Calculated properties

- clean, distorted cubic TaN(100) surface, surface Ta atom (bonded to 5 N, and to O of the adsorbate; 0.6 Å below the adsorbate-free surface's top heavy atom; one of 4 alike) beside intact adsorbed dicobalt hexacarbonyl tert-butylacetylene, coverage 0.65 per nm²: r2SCAN ΔSCF on r2SCAN+rVV10 geometries (remark: its lab check passed, but had no case like this; the thin slab distorts; the surface is metastable, as it has a lower form; a lower magnetic state wasn't used; partly dissociated, with a bond stretched by over 18%; the slab is probably too thin, so it may be 0.4 eV off) Ta 4f7/2 CLS relative to the substrate component 0.05 eV, initial-state term of ΔE_B(Ta 4f7/2) relative to the substrate line -0.02 eV, final-state (screening) contribution to the Ta 4f7/2 binding energy shift from the substrate line 0.07 eV
- amorphous Ta2O5 surface at a coverage of 4.7 OH per nm², Ta atom (in C8H24N4Ta; bonded to 4 N, and to 2 O of the surface) of the adsorbed product of the step O-H* + Ta(NMe2)5 → O-Ta(NMe2)4* + HNMe2, coverage 0.79 per nm²: HSE06 ΔSCF on r2SCAN+rVV10 geometries (remark: not checked against measurements; one small patch, and a learned potential made the glass; the surface is metastable, as it has a lower form; the product may have lower forms; less sure for a transition metal in a compound) Ta 4f7/2 binding-energy shift from the gas-phase Ta(NMe2)5 reference (Ta bonded to 5 N) 0.04 eV